Relaxed structures from a DFT study of O on Si's site at the 90° Shockley partial in Si (Fd-3m)

They can include metastable forms and reference structures, such as a clean host or a free molecule. Learned potentials proposed many of the starting structures, and made any amorphous part.

The defect in the dipole's cell (OSi575), relaxed in r2SCAN:
576
Lattice="18.8602 -18.9094 0.0129 21.0645 18.9094 -0.0214 0 0 15.3992" pbc="T T T"
Si 19.64 -16.153 0.019
Si 21.829 -15.355 0.018
Si 21.737 -12.998 0.01
Si 17.302 -12.195 0.011
Si 23.922 -12.173 0.008
Si 10.555 -9.85 0.005
Si 17.267 -9.83 0.007
Si 23.894 -9.834 0.003
Si 19.491 -9.051 0.006
Si 19.518 -6.69 0.007
Si 28.328 -5.961 0.001
Si 8.257 -5.885 0.005
Si 15.073 -5.888 0.001
Si 21.745 -5.906 0.003
Si 28.427 -3.63 -0.001
Si 34.762 -3.586 0.012
Si 15.171 -3.523 0.001
Si 21.849 -3.545 0.003
Si 3.671 -2.763 0.021
Si 17.446 -2.749 0.002
Si 17.757 -0.4 0.015
Si 36.638 -0.406 0.016
Si 1.072 0.393 0.039
Si 20.003 0.399 0.001
Si 34.401 0.382 0.009
Si 20.276 2.75 0.004
Si 34.045 2.742 -0.008
Si 7.343 2.786 -0.001
Si 13.751 2.896 0.014
Si 22.53 3.537 0.002
Si 29.4 3.451 0.011
Si 15.96 3.613 0.005
Si 36.249 3.563 -0.011
Si 29.381 5.837 -0.001
Si 22.629 5.897 0
Si 16.017 5.951 0.008
Si 18.229 6.717 0.001
Si 24.877 6.663 0.003
Si 31.624 6.665 -0.013
Si 24.898 9.034 0
Si 18.244 9.065 0.006
Si 13.841 9.841 0.024
Si 27.133 9.819 0.007
Si 20.454 9.851 -0.002
Si 20.413 12.208 0
Si 27.102 12.197 -0.002
Si 15.993 12.978 0.005
Si 22.625 12.991 -0.004
Si 22.525 15.351 -0.002
Si 18.073 16.145 0.004
Si 30.526 -2.601 0.092
Si 3.34 -0.403 0.084
Si 7.629 0.423 0.071
Si 13.806 12.177 0.054
Si 13.356 0.615 0.261
Si 30.837 0.111 1.057
Si 11.14 0.615 1.252
Si 11.719 -3.422 1.803
Si 27.786 -0.603 1.814
Si 33.133 -0.49 1.798
Si 30.622 2.5 1.824
Si 10.584 2.866 1.757
Si 16.325 -16.138 1.939
Si 18.527 -15.345 1.944
Si 18.424 -12.989 1.935
Si 25.026 -12.965 1.92
Si 13.93 -12.218 1.929
Si 20.63 -12.204 1.934
Si 13.91 -9.837 1.923
Si 20.593 -9.85 1.929
Si 27.186 -9.824 1.901
Si 22.8 -9.059 1.93
Si 29.403 -9.094 1.922
Si 9.435 -9.041 1.935
Si 16.146 -9.046 1.935
Si 29.39 -6.774 1.921
Si 16.173 -6.673 1.937
Si 22.821 -6.713 1.927
Si 9.435 -6.636 1.926
Si 25.034 -5.95 1.915
Si 18.419 -5.9 1.934
Si 11.687 -5.821 1.865
Si 25.11 -3.61 1.912
Si 4.827 -3.54 1.949
Si 18.522 -3.537 1.937
Si 27.325 -2.898 1.908
Si 20.775 -2.751 1.927
Si 33.67 -2.79 1.933
Si 14.058 -2.697 1.905
Si 21.08 -0.402 1.921
O 29.435 -0.371 1.858
Si 23.367 0.38 1.874
Si 37.693 0.409 1.929
Si 23.652 2.731 1.912
Si 4.077 2.756 1.933
Si 16.976 2.762 1.934
Si 19.205 3.55 1.929
Si 25.955 3.46 1.9
Si 32.816 3.476 1.89
Si 6.229 3.602 1.903
Si 12.717 3.731 1.918
Si 26.012 5.844 1.913
Si 19.303 5.906 1.926
Si 32.767 5.859 1.904
Si 12.738 6.038 1.927
Si 28.273 6.611 1.942
Si 21.53 6.695 1.923
Si 8.344 6.762 1.858
Si 14.949 6.752 1.933
Si 28.276 9.015 1.93
Si 14.945 9.083 1.944
Si 21.556 9.056 1.924
Si 23.784 9.838 1.921
Si 17.145 9.862 1.928
Si 17.1 12.207 1.929
Si 23.752 12.205 1.922
Si 19.296 12.996 1.925
Si 25.976 13.002 1.923
Si 19.191 15.347 1.922
Si 21.381 16.143 1.92
Si 21.066 18.502 1.933
Si 31.558 -5.939 1.992
Si 31.508 -3.59 1.973
Si 7.051 -2.71 1.954
Si 14.537 -0.37 2.007
Si 4.473 0.409 2.003
Si 16.757 0.407 1.959
Si 6.788 -0.343 2.107
Si 11.237 -0.341 3.462
Si 26.705 0.303 3.715
Si 34.255 0.375 3.725
Si 9.472 3.68 3.692
Si 26.088 -9.081 3.836
Si 12.78 -9.029 3.84
Si 26.085 -6.755 3.846
Si 12.793 -6.629 3.821
Si 21.853 -3.552 3.846
Si 24.086 -2.777 3.835
Si 10.657 -2.648 3.751
Si 24.419 -0.432 3.798
Si 36.559 -0.401 3.808
Si 27.075 2.645 3.833
Si 20.289 2.749 3.848
Si 34.005 2.741 3.818
Si 13.692 2.785 3.824
Si 29.443 3.26 3.806
Si 22.545 3.533 3.834
Si 36.227 3.549 3.838
Si 29.409 5.718 3.845
Si 22.641 5.898 3.84
Si 9.453 6.005 3.761
Si 31.624 6.631 3.836
Si 18.211 6.696 3.848
Si 24.892 6.667 3.831
Si 11.645 6.774 3.847
Si 18.233 9.048 3.847
Si 24.917 9.047 3.838
Si 20.443 9.84 3.848
Si 27.157 9.848 3.844
Si 20.404 12.197 3.847
Si 27.146 12.243 3.842
Si 22.614 12.982 3.844
Si 22.508 15.34 3.842
Si 18.078 16.158 3.841
Si 19.647 -16.147 3.87
Si 21.834 -15.347 3.87
Si 15.076 -12.996 3.854
Si 21.735 -12.996 3.86
Si 17.298 -12.206 3.86
Si 23.928 -12.202 3.855
Si 10.551 -9.873 3.854
Si 23.888 -9.86 3.852
Si 17.267 -9.842 3.856
Si 19.491 -9.059 3.855
Si 19.522 -6.698 3.853
Si 28.302 -6.057 3.853
Si 15.055 -5.866 3.86
Si 21.748 -5.909 3.851
Si 8.32 -5.806 3.859
Si 28.295 -3.751 3.855
Si 34.771 -3.571 3.859
Si 15.129 -3.489 3.866
Si 8.306 -3.39 3.852
Si 3.646 -2.77 3.864
Si 17.424 -2.738 3.863
Si 3.326 -0.409 3.873
Si 17.736 -0.389 3.918
Si 1.093 0.402 3.853
Si 13.436 0.428 3.898
Si 20.013 0.397 3.868
Si 7.298 2.889 3.854
Si 15.908 3.562 3.853
Si 15.995 5.916 3.855
Si 11.635 9.095 3.853
Si 13.84 9.854 3.868
Si 13.811 12.19 3.883
Si 15.996 12.99 3.853
Si 30.43 -2.876 3.962
Si 7.701 0.598 4.124
Si 29.86 -0.896 5.069
Si 9.907 0.605 5.123
Si 10.45 2.849 5.625
Si 11.708 -3.434 5.736
Si 27.616 -0.674 5.654
Si 23.368 0.385 5.737
Si 37.692 0.402 5.727
Si 25.928 3.49 5.736
Si 12.664 3.585 5.75
Si 28.267 6.6 5.75
Si 8.358 6.742 5.712
Si 16.306 -16.148 5.79
Si 18.513 -15.356 5.795
Si 18.417 -12.997 5.789
Si 25.024 -12.951 5.794
Si 13.943 -12.208 5.779
Si 20.624 -12.212 5.787
Si 20.585 -9.857 5.784
Si 13.915 -9.83 5.766
Si 27.192 -9.835 5.758
Si 9.432 -9.053 5.778
Si 22.792 -9.072 5.778
Si 29.398 -9.073 5.792
Si 16.151 -9.047 5.778
Si 29.385 -6.751 5.803
Si 9.431 -6.65 5.779
Si 16.18 -6.679 5.774
Si 22.805 -6.728 5.78
Si 25.015 -5.971 5.776
Si 31.576 -5.974 5.83
Si 18.425 -5.904 5.777
Si 11.679 -5.832 5.758
Si 4.81 -3.556 5.779
Si 25.053 -3.641 5.781
Si 18.536 -3.544 5.774
Si 27.262 -2.965 5.787
Si 20.789 -2.752 5.772
Si 33.692 -2.781 5.791
Si 7.02 -2.712 5.769
Si 14.018 -2.693 5.814
Si 21.107 -0.405 5.769
Si 33.443 -0.42 5.76
Si 4.31 0.402 5.827
Si 16.599 0.412 5.84
Si 23.641 2.737 5.756
Si 30.637 2.657 5.834
Si 4.08 2.768 5.783
Si 16.964 2.756 5.778
Si 19.201 3.542 5.768
Si 32.866 3.504 5.775
Si 6.238 3.624 5.799
Si 12.706 5.931 5.757
Si 19.301 5.903 5.77
Si 26.001 5.861 5.754
Si 32.784 5.879 5.767
Si 14.914 6.713 5.776
Si 21.531 6.686 5.764
Si 21.556 9.048 5.768
Si 28.274 9.006 5.757
Si 14.927 9.059 5.787
Si 17.137 9.834 5.769
Si 23.783 9.826 5.763
Si 17.102 12.179 5.764
Si 23.746 12.193 5.765
Si 19.293 12.993 5.77
Si 25.968 12.988 5.763
Si 19.194 15.35 5.766
Si 21.387 16.145 5.767
Si 21.095 18.51 5.754
Si 31.549 -3.632 5.896
Si 6.521 -0.377 5.884
Si 14.274 -0.332 5.942
Si 31.292 0.393 6.294
Si 9.812 -0.375 7.31
Si 10.404 -2.683 7.593
Si 26.728 0.331 7.616
Si 9.469 3.671 7.585
Si 9.445 5.994 7.638
Si 19.642 -16.152 7.721
Si 21.83 -15.353 7.719
Si 15.074 -12.993 7.712
Si 21.739 -12.995 7.712
Si 17.296 -12.201 7.714
Si 23.924 -12.169 7.71
Si 10.549 -9.866 7.708
Si 17.262 -9.836 7.709
Si 23.897 -9.828 7.706
Si 12.785 -9.051 7.692
Si 19.487 -9.054 7.708
Si 26.105 -9.049 7.684
Si 12.813 -6.665 7.67
Si 19.515 -6.693 7.708
Si 26.121 -6.71 7.703
Si 8.256 -5.887 7.702
Si 15.069 -5.893 7.7
Si 21.742 -5.907 7.706
Si 28.336 -5.95 7.73
Si 28.376 -3.608 7.75
Si 34.791 -3.627 7.694
Si 8.179 -3.513 7.695
Si 15.17 -3.526 7.699
Si 21.844 -3.548 7.708
Si 3.667 -2.763 7.719
Si 17.445 -2.751 7.698
Si 24.077 -2.764 7.707
Si 17.759 -0.402 7.701
Si 24.428 -0.42 7.661
Si 36.725 -0.405 7.689
Si 1.068 0.393 7.745
Si 20.007 0.397 7.676
Si 34.519 0.377 7.662
Si 20.28 2.748 7.692
Si 27.03 2.687 7.661
Si 34.019 2.713 7.714
Si 7.343 2.786 7.699
Si 13.753 2.896 7.71
Si 29.341 3.409 7.71
Si 22.536 3.533 7.683
Si 15.961 3.614 7.699
Si 36.23 3.553 7.705
Si 29.37 5.81 7.696
Si 22.632 5.894 7.689
Si 16.018 5.953 7.7
Si 31.612 6.64 7.69
Si 11.649 6.737 7.679
Si 18.23 6.719 7.696
Si 24.881 6.658 7.683
Si 24.899 9.029 7.689
Si 11.642 9.059 7.688
Si 18.243 9.068 7.698
Si 13.839 9.845 7.714
Si 27.137 9.805 7.686
Si 20.454 9.85 7.693
Si 13.812 12.185 7.75
Si 20.411 12.207 7.695
Si 27.103 12.188 7.686
Si 16.012 12.95 7.691
Si 22.623 12.991 7.692
Si 22.521 15.351 7.694
Si 18.09 16.138 7.696
Si 3.336 -0.403 7.787
Si 7.626 0.423 7.773
Si 30.58 -2.833 7.879
Si 13.358 0.614 7.957
Si 31.157 -0.609 8.46
Si 11.143 0.614 8.95
Si 33.358 -0.601 9.437
Si 11.72 -3.422 9.501
Si 10.586 2.864 9.456
Si 16.323 -16.145 9.645
Si 18.525 -15.347 9.645
Si 18.424 -12.99 9.636
Si 25.026 -12.967 9.62
Si 13.899 -12.252 9.633
Si 20.631 -12.202 9.634
Si 13.893 -9.86 9.624
Si 20.596 -9.846 9.63
Si 27.187 -9.829 9.605
Si 16.132 -9.061 9.635
Si 29.404 -9.106 9.625
Si 9.431 -9.04 9.632
Si 22.804 -9.049 9.631
Si 29.398 -6.788 9.638
Si 16.164 -6.684 9.637
Si 22.829 -6.699 9.63
Si 9.433 -6.635 9.623
Si 18.41 -5.906 9.633
Si 25.043 -5.92 9.626
Si 11.686 -5.821 9.563
Si 25.132 -3.57 9.631
Si 4.824 -3.544 9.645
Si 18.513 -3.542 9.637
Si 33.74 -2.897 9.647
Si 20.762 -2.753 9.629
Si 14.059 -2.696 9.603
Si 21.04 -0.4 9.615
Si 27.62 -0.448 9.621
Si 23.302 0.39 9.576
Si 23.626 2.738 9.611
Si 4.077 2.755 9.633
Si 16.98 2.764 9.628
Si 32.737 3.389 9.627
Si 19.211 3.549 9.623
Si 25.919 3.487 9.609
Si 6.229 3.6 9.603
Si 12.72 3.728 9.616
Si 32.724 5.804 9.614
Si 19.304 5.907 9.622
Si 25.994 5.863 9.611
Si 12.741 6.034 9.625
Si 28.255 6.628 9.632
Si 21.533 6.692 9.617
Si 8.344 6.759 9.559
Si 14.951 6.75 9.626
Si 28.268 9.026 9.619
Si 14.948 9.081 9.637
Si 21.556 9.054 9.62
Si 23.784 9.834 9.615
Si 17.149 9.855 9.628
Si 17.106 12.199 9.634
Si 23.75 12.202 9.619
Si 19.299 12.992 9.625
Si 25.976 12.996 9.615
Si 19.192 15.343 9.626
Si 21.381 16.14 9.622
Si 21.061 18.5 9.645
Si 31.584 -6.004 9.724
Si 27.348 -2.802 9.67
Si 7.048 -2.711 9.653
Si 14.544 -0.369 9.703
Si 4.466 0.406 9.708
Si 16.765 0.408 9.652
Si 37.685 0.401 9.653
Si 30.39 2.644 9.706
Si 31.562 -3.68 9.811
Si 6.783 -0.345 9.808
Si 29.805 0.348 10.086
Si 11.243 -0.341 11.159
Si 10.658 -2.647 11.449
Si 9.473 3.675 11.391
Si 26.088 -9.079 11.535
Si 12.777 -9.025 11.54
Si 26.09 -6.752 11.547
Si 12.792 -6.626 11.519
Si 21.842 -3.554 11.548
Si 8.306 -3.389 11.55
Si 24.066 -2.766 11.546
Si 24.295 -0.412 11.525
Si 36.524 -0.415 11.529
Si 34.2 0.34 11.481
Si 26.51 0.363 11.49
Si 33.985 2.712 11.532
Si 13.696 2.785 11.523
Si 22.539 3.537 11.544
Si 36.211 3.534 11.535
Si 22.636 5.902 11.543
Si 9.454 5.999 11.46
Si 31.611 6.643 11.543
Si 18.214 6.695 11.549
Si 24.885 6.675 11.539
Si 11.647 6.763 11.546
Si 24.912 9.053 11.54
Si 20.445 9.838 11.548
Si 27.151 9.856 11.541
Si 27.143 12.248 11.538
Si 22.613 12.979 11.545
Si 22.505 15.337 11.546
Si 19.65 -16.15 11.568
Si 21.835 -15.348 11.568
Si 15.066 -13.008 11.554
Si 21.735 -12.998 11.559
Si 17.289 -12.213 11.557
Si 23.927 -12.202 11.554
Si 10.549 -9.864 11.553
Si 23.889 -9.859 11.551
Si 17.262 -9.848 11.554
Si 19.486 -9.062 11.554
Si 19.516 -6.702 11.552
Si 28.304 -6.047 11.554
Si 15.054 -5.865 11.559
Si 21.739 -5.909 11.552
Si 8.319 -5.803 11.557
Si 28.328 -3.739 11.573
Si 34.791 -3.604 11.608
Si 15.127 -3.488 11.565
Si 3.644 -2.775 11.564
Si 17.42 -2.737 11.563
Si 3.318 -0.414 11.579
Si 17.732 -0.387 11.621
Si 1.08 0.397 11.568
Si 13.443 0.427 11.596
Si 20.004 0.4 11.578
Si 26.997 2.692 11.564
Si 20.284 2.752 11.552
Si 7.299 2.885 11.554
Si 29.325 3.444 11.637
Si 15.912 3.562 11.55
Si 29.357 5.834 11.588
Si 15.997 5.917 11.553
Si 18.233 9.048 11.552
Si 11.641 9.08 11.553
Si 13.852 9.823 11.575
Si 13.83 12.146 11.613
Si 20.403 12.196 11.552
Si 16.007 12.964 11.572
Si 18.085 16.149 11.553
Si 30.455 -2.86 11.75
Si 7.703 0.595 11.822
Si 29.888 -0.612 12.303
Si 9.91 0.603 12.821
Si 27.67 -0.646 13.231
Si 10.451 2.847 13.325
Si 11.709 -3.43 13.435
Si 8.357 6.736 13.409
Si 16.309 -16.152 13.481
Si 18.514 -15.359 13.488
Si 18.415 -13 13.485
Si 25.023 -12.954 13.492
Si 13.946 -12.196 13.476
Si 20.623 -12.213 13.484
Si 20.585 -9.857 13.481
Si 13.919 -9.821 13.463
Si 27.193 -9.842 13.454
Si 22.792 -9.07 13.475
Si 29.399 -9.084 13.484
Si 9.431 -9.04 13.479
Si 16.153 -9.042 13.476
Si 29.395 -6.767 13.492
Si 16.181 -6.675 13.473
Si 22.808 -6.725 13.476
Si 9.433 -6.641 13.478
Si 25.015 -5.96 13.469
Si 31.584 -5.986 13.539
Si 18.425 -5.902 13.476
Si 11.68 -5.826 13.457
Si 4.811 -3.558 13.48
Si 25.075 -3.627 13.47
Si 18.531 -3.542 13.475
Si 27.28 -2.929 13.478
Si 33.651 -2.784 13.503
Si 7.021 -2.713 13.468
Si 14.019 -2.69 13.514
Si 20.781 -2.75 13.475
Si 21.085 -0.401 13.494
Si 33.308 -0.427 13.52
Si 4.313 0.4 13.525
Si 16.601 0.415 13.546
Si 23.332 0.396 13.485
Si 37.645 0.39 13.455
Si 23.625 2.747 13.479
Si 30.635 2.701 13.521
Si 4.079 2.765 13.481
Si 16.963 2.759 13.481
Si 19.2 3.543 13.474
Si 25.906 3.511 13.484
Si 32.858 3.527 13.472
Si 6.237 3.621 13.497
Si 12.665 3.582 13.45
Si 12.708 5.928 13.459
Si 19.3 5.903 13.475
Si 25.988 5.881 13.473
Si 32.79 5.896 13.464
Si 14.918 6.704 13.481
Si 21.53 6.687 13.47
Si 28.239 6.667 13.492
Si 14.932 9.046 13.499
Si 21.555 9.048 13.472
Si 28.261 9.051 13.474
Si 17.138 9.832 13.481
Si 23.783 9.827 13.469
Si 17.102 12.178 13.49
Si 23.746 12.193 13.468
Si 19.292 12.993 13.477
Si 25.969 12.986 13.466
Si 19.193 15.351 13.48
Si 21.386 16.144 13.475
Si 21.066 18.505 13.468
Si 6.524 -0.378 13.583
Si 14.276 -0.33 13.645
Si 31.526 -3.664 13.651
Si 31.123 0.4 14.019
Si 9.815 -0.374 15.009
Si 10.406 -2.682 15.294
Si 26.835 0.303 15.263
Si 9.468 3.671 15.284
Si 9.444 5.994 15.337
Si 15.083 -12.982 15.404
Si 26.1 -9.056 15.377
Si 12.792 -9.04 15.39
Si 12.817 -6.657 15.369
Si 26.119 -6.721 15.387
Si 8.181 -3.512 15.396
Si 24.084 -2.764 15.392
Si 24.493 -0.425 15.355
Si 27.088 2.675 15.361
Si 11.648 6.738 15.379
Si 11.642 9.06 15.387
